1. hydroxylated wurtzite ZnO(0001) (5.6 bridging OH/nm²), Zn atom (in CH3Zn; bonded to C, and to 2 O of the surface) of the adsorbed product of the step O-H* + ZnMe2 → O-ZnMe* + CH4, 0.92 nm⁻² coverage: r²SCAN ΔSCF on r²SCAN+rVV10 geometries (remark: its lab check passed, but had no case like this; the slab has an unscreened polarization field; the slab's own field lowers the top's lines by roughly 0.2 eV against the substrate's; its calibration, in a metal, may not carry over; the product may have lower forms) Zn 2p3/2 core-level binding energy (CLBE, from the surface's pre-adsorption vacuum level, aligned to one measured peak) 1024.85 eV
2. Ti:HfO2 in the antipolar Pbca phase, 12.5 cation% Ti, epitaxial constraint: polar phase (001), biaxial strain -2%, orientation of lowest energy for this phase, 1 SQS, Hf28Ti4O64: DFT-PBEsol (remark: not checked against measurements) smallest pseudocubic lattice constant 4.878 angstrom, b_pc (a_pc ≤ b_pc ≤ c_pc) 5.104 angstrom, largest pseudocubic lattice parameter 5.188 angstrom
3. free-standing (101) slab of tetragonal (P42/nmc) ZrO2 with 6 cation layers, bare surfaces, dopants in the topmost cation plane, 1 Nb_Zr and 1 N_O per 45 Å² cell, indexing cell 3.6 × 3.6 × 5.2 Å: PBEsol on r²SCAN+rVV10 geometries (remark: the same calculation in r2SCAN+rVV10 missed its lab check) E_seg, energy with the dopant at the segregated site minus that with it at the film center -0.277 eV per Nb
4. ordered Hf0.5Zr0.5O2 (Pc), nearest-neighbor F_O–Ta_Hf pair, alloy with ordered site occupancies, energetically preferred defect structure taken separately for each charge: DFT-HSE06 (remark: not checked against measurements) minimum eigenvalue of the elastic dipole tensor P(q = -2), electron chemical potential at the VBM (positive for a defect that expands the host) -6.3 eV, median eigenvalue of P_ij for q = -2 and E_F = E_v (positive = lattice expansion) 6.3 eV, largest elastic dipole eigenvalue at charge -2, Fermi energy at the valence-band maximum (positive if the lattice expands) 16.3 eV
5. Ag/Pt(111) (single adatom, 1.5% biaxial compression): DFT-PBEsol (remark: not checked against measurements) lowest hopping diffusion barrier 0.118 eV
6. amorphous In-Ga-Zn-O (In:Ga:Zn = 1:1:2), O atom (bonded to 2 In, 1 Ga and 1 Zn; 2.40 Å from the defect) at an O vacancy holding two H (charge +2; as one H on metal and a hydroxyl; the missing O was bonded to 1 In, 1 Ga and 2 Zn; nearest metals Zn at 2.0 Å, Zn at 2.0 Å, In at 2.2 Å, Ga at 2.4 Å and Zn at 3.4 Å): LAK on r²SCAN geometries (remark: such values missed their lab check; a learned potential made the glass) nuclear quadrupole coupling constant C_Q of ¹⁷O 3.98 MHz
7. non-passivated (11-20) surface of 4H-SiC, surface C atom (bonded to 3 Si, and to Zn of the adsorbate; level with the adsorbate-free surface's top heavy atom; one of 2 alike) beside reacted ZnEt2 (split into C2H5Zn (on C and Si) and C2H5 (on Si)), 0.93 nm⁻² coverage: PBEsol ΔSCF on r²SCAN+rVV10 geometries (remark: its lab check passed, but had no case like this; other products may be lower) C 1s core-level binding energy (CLBE, from the surface's pre-adsorption vacuum level, aligned to one measured peak) 288.05 eV, ΔBE(C 1s) vs. the substrate peak -0.05 eV
8. RuSi (Pm-3m), in uniaxial strain normal to (100), lateral lattice held: DFT-PBEsol σ_true at 1.2% tensile strain 6.07 GPa, σ_true at 3% tensile strain 14.3 GPa, σ_true at 6% tensile strain 25.7 GPa, σ_true at 9% tensile strain 33.8 GPa
9. a-In-Ga-O (cation ratio In:Ga = 1:1), O atom (bonded to 4 In at 2.11 to 2.37 Å), sample 6, generated by quenching, no defect introduced: HSE06 on r²SCAN geometries (remark: such values missed their lab check; a learned potential made the glass) nuclear quadrupole coupling constant C_Q of ¹⁷O -2.09 MHz
10. O vacancy near the interface of HfO2/SiO2 on the (001) surface of Si, 2.3 Å into amorphous SiO2 from interface 3 (second SiO2/HfO2 interface), site bonded to 2 Si: DFT-HSE06 (remark: one site in one model) total spin magnetic moment (q = +2) 0.00 Bohr magnetons, smallest Si-Si interatomic distance across the vacant site (charge state +2) 6.15 angstrom
11. TiC (Fm-3m), vacancy-assisted cadmium migration, C-site substitutional–vacancy pair, vacancy also on the C site: DFT-r2SCAN (remark: not checked against measurements; activation energies built on it missed their lab check) migration barrier in all three dimensions 3.20 eV, maximum saddle-point energy of the dopant-moving jumps, with the lowest dopant–vacancy pair as zero 1.96 eV
12. uncoated ZrN(100) substrate, ordered monolayer of the amine C4H11N (R-NH2 → RNH2*, R = butyl), packing density 3.18 molecules/nm², 1 per supercell: rev-vdW-DF2 (remark: this kind of calculation missed its lab check; such tilts were far too large) chain tilt angle from the surface normal 72 degrees
13. HfSiO4 (I41/amd), Al on Si's site next to F on O's site, charge +1, spin 1/2, about C1 symmetry, nucleus: Hf with 8 O at 2.05 to 2.29 Å, 2.2 Å from the atom with the most spin: DFT-HSE06 (remark: the isotropic part lacks core polarization) hafnium-177 hyperfine interaction tensor eigenvalue closest to zero -13.0 MHz, ¹⁷⁷Hf HFC principal value A_ii (second largest in magnitude) -13.4 MHz, ¹⁷⁷Hf principal hyperfine coupling constant (largest in magnitude) -15.5 MHz
14. amorphous In-Ga-Zn oxide (In:Ga:Zn = 2:1:1), Ga atom (bonded to 4 O; 3.36 Å from the defect) at interstitial H (charge -1; as a hydroxyl; nearest metals Zn at 2.6 Å, Ga at 2.7 Å, In at 2.7 Å, In at 2.7 Å and Zn at 3.1 Å): LAK on r²SCAN geometries (remark: such values missed their lab check; a learned potential made the glass; it may ionize in a larger cell; metals trap two of the electrons, and in HSE06 such forms are almost never as stable as charge +1) quadrupole interaction constant C_Q of the ⁷¹Ga nucleus 16.1 MHz
15. the aqueous equilibrium [Mn(C2H3O2)(H2O)4]⁺ + H2O ⇌ [Mn(C2H3O2)(OH)(H2O)4] + H⁺, ligand, in any protonation state: acetate: ωB97M-V/SMD//B3LYP-D4 with no outer waters and a literature proton hydration energy (remark: this method missed its lab check; the method's mean absolute error on like measurements is 4.1 log units) acid dissociation constant (pKa) at 25 °C 12.1, standard Gibbs energy of reaction (Δ_rG°) at 25 °C 69.2 kJ/mol
16. single Pb atom on Se-deficient freestanding monolayer 1T-PtSe2, with a closest pair of Se atoms removed from the top and bottom surfaces: RPBE on r²SCAN+rVV10 geometries (remark: the same calculation in r2SCAN+rVV10 missed its lab check; may not be converged) depth of the deepest binding site below the free-atom energy (positive if bound) 3.12 eV, energy at the penetration transition state, referenced to the free atom -1.68 eV, energy of the lowest-energy site referenced to the adatom on the pristine sheet -2.12 eV, E_TS for penetration vs. adatom on the pristine sheet -0.68 eV
17. Cl_Se + V_Se pair on opposite faces of a free-standing 2H-MoSe2 monolayer: rev-vdW-DF2 (remark: such values missed their lab check) transition level ε(+/0) measured from the VBM 0.49 eV, transition level ε(+/0) measured down from the CBM 1.00 eV, vacuum-referenced (+1/0) charge transition level -5.04 eV, transition level ε(0/−) measured from the VBM 1.44 eV, transition level ε(0/−) measured down from the CBM 0.05 eV, vacuum-referenced (0/-1) charge transition level -4.09 eV
18. β-Si3N4(0001) with 6.0 NH2/nm² and 6.0 NH/nm², band of the scissor of NH2 bonded to Si (3 modes per cell) at the reacting site before the step N-H* + HfCp(NMe2)3 → N-Hf(C5H5)(NMe2)2* + HNMe2, cell area 1.5 nm²: DFT-PBEsol (remark: not checked against measurements; rough, from few k-points) infrared band strength per cell, summed over the two in-plane axes 29 km/mol
19. Ti(OiPr)4 adsorbed on Si0.5Ge0.5(100), with OH on each dimer's Si and H on its Ge, on alternate sides of the row, molecular adsorption, coverage 0.41 nm⁻²: ωB97M-V//r²SCAN+rVV10 (remark: not checked against measurements; one random arrangement of the alloy) electronic adsorption energy ΔE_ads, exothermic negative -1.33 eV
20. AlSc (Pm-3m), free-standing 1.01 nm diameter [110] nanowire, wire stoichiometry Al10Sc10, 20 atoms in the 1D unit cell: PBEsol on rescaled r²SCAN geometries maximum atomic magnetic moment 0.28 Bohr magnetons, minimum atomic magnetic moment m_min (negative when opposite to the largest moment) 0.00 Bohr magnetons, net magnetic moment per 20-atom cell (sum of atomic moments) 1.10 Bohr magnetons
21. the reactant complex of the gas-phase abstraction Co(acac)2 + CH3 → Co(CH3C(O)CHC(CH2)O)(acac) + CH4, quintet; acac: acetylacetonate: ωB97X-D3(BJ) molar entropy at 298 K and 1 bar referenced to the isolated reactants -82.1 J/(mol K), Hirshfeld group charge Q of the atoms originating from the first reactant 0.00 e, α minus β electron population on the first reactant's atoms 3.04
22. otherwise H-covered Ge(001)-2×1, band of the wag of BH2 bonded to two Ge (one mode per cell) at the reacting site after the step B2H6(g) → BH3* + BH3(g) (at the two atoms of one dimer (bare Ge and bare Ge)), 2.6 nm² cell: rev-vdW-DF2 (remark: the product may have lower forms) ω_harm 695 cm^-1
23. substitutional As on the Ga site near the interface of In0.5Ga0.5As grown pseudomorphically on InP(001), 8.1 Å from the interface 1 plane, in In0.5Ga0.5As, coordinated to 4 As: TASK (remark: one site in one model; the same calculation in HSE06 missed its lab check) thermodynamic charge transition level ε(+2/+1) referenced to the In0.5Ga0.5As valence band maximum 0.11 eV, thermodynamic charge transition level ε(+1/0) referenced to the In0.5Ga0.5As valence band maximum 0.43 eV
24. Ce-doped ZnO (P63mc, 2.08% of Zn sites substituted, 8.8×10²⁰ cm⁻³), periodic neutral doping, host r2SCAN lattice, single mirror plane at the site, without spin-orbit coupling: DFT-r2SCAN (remark: not checked against measurements; another form is close in energy, and other methods may prefer it; the relaxation didn't fully converge) mean energy of the second-lowest majority-spin Ce f level in the conduction band (above the valence band edge) 3.28 eV, bottom of the second-lowest majority-spin Ce f level in the conduction band (above the valence band edge) 3.06 eV, top of the second-lowest majority-spin Ce f level in the conduction band (above the valence band edge) 3.47 eV, filling of the second-lowest majority-spin Ce f level in the conduction band 0.0 %, share on Ce of the second-lowest majority-spin Ce f level in the conduction band 81 %
25. Si-N bond breaking by H3PO4 + H3O⁺ (aqueous, SiO_xN_y cluster model Si(OSiH3)(NH2)2-NHSiH3), 3 extra explicit H2O, [preassociated etchant] = 1 M, associative mechanism: ωB97M-V/SMD//B3LYP-D4 (remark: this method missed its lab check; probably overstates the barrier, as another protonated group would leave first; ωB97M-V's Si-N barriers are far below those from measured etch rates) gas-phase electronic contribution to the activation free energy at 25 °C 130.6 kJ/mol, continuum solvation contribution to ΔG‡ at 25 °C -105.1 kJ/mol, zero-point correction to the Gibbs free energy barrier at 25 °C 6.8 kJ/mol, thermal enthalpy component of the free energy barrier at 25 °C -4.3 kJ/mol, contribution of the entropy of activation to ΔG‡ at 25 °C (−TΔS‡) 9.2 kJ/mol
26. Cu substituting for Ni at the (111) twin boundary in MnP-type NiSi, 0.88 solute atoms per nm²: DFT-r2SCAN (remark: not checked against measurements) segregation energy from the same sort of site in bulk NiSi (negative if bound) at the most stable site -0.54 eV
27. W (Im-3m), ordered alloy with As on 1 of 16 W sites, neutral W15As supercell, space group Pm-3m, uniaxial tension along [100], transverse stresses relaxed: DFT-r2SCAN strain perpendicular to both the pulling direction and [010] at 14.2% axial extension -4.5 %, strain perpendicular to both the pulling direction and [010] at 15% axial extension -4.8 %, strain perpendicular to both the pulling direction and [010] at 16.2% axial extension -5.3 %, strain perpendicular to both the pulling direction and [010] at 17.5% axial extension -5.8 %
28. polar orthorhombic ZrO2 (Pca2₁) with C on 1.56% of anion sites, charge-compensated by vacancies on 1.56% of O sites, stress-free Zr32CO62 cell, monodomain, 1 = long axis, 3 = polarization direction with fluorite as the nonpolar reference: DFT-HSE06 (remark: not checked against measurements) second-order elastic constant C44 81 GPa, second-order elastic constant C55 71 GPa, second-order elastic constant C66 104 GPa
29. hydroxylated alpha-phase Al2O3 (0001) with 15.3 × 10¹⁴ bridging OH groups per cm², Ti atom (bonded to 4 O, and to O of the surface) of intact adsorbed Ti(OEt)4, 0.73 nm⁻² coverage: r²SCAN ΔSCF on r²SCAN+rVV10 geometries (remark: not checked against measurements; less sure for a transition metal in a compound) initial-state part of the Ti 2p3/2 shift (relative to Ti bonded to 4 O in gaseous Ti(OEt)4) 0.73 eV
30. slab of Si(110) whose top-layer atoms are each capped with one H, etch step (*Si)(*SiH)2Si• + PF5(g) → (*Si)(*SiH)2SiF + PF4(g) (the dangling bond taking F from PF5), 1.25 nm² surface cell: r²SCAN+rVV10 zero-point energy term ΔZPE in the reaction barrier from the adsorbed state -0.03 eV, ΔZPE (separated reactants → TS) -0.03 eV, ΔZPE for reactant adsorption 0 eV, ΔZPE of reaction (isolated reactants to isolated products) -0.06 eV
31. hexagonal WSe2 (2H, P63/mmc) with 6.25% Br occupancy of the Se site (2.0×10²¹ Br atoms/cm³), bulk layered host at its undoped r2SCAN+rVV10 lattice constants, regularly spaced neutral dopants, without spin-orbit effects: LAK on r²SCAN+rVV10 geometries (remark: the same calculation in HSE06 missed its lab check; the band is ill-defined at some k-points; the mass is rough, as the band is strongly mixed; the sampled k-points may miss some valleys) optical (conductivity) effective mass of electrons 0.709 m_0, intraband plasma frequency 1.98 eV
32. bare GaAs (110) substrate, intact adsorbed Zr(NMe2)4, 0.74 nm⁻² coverage: r²SCAN on r²SCAN+rVV10 geometries adsorbate-induced vacuum level shift relative to the adsorbate-free surface -1.34 eV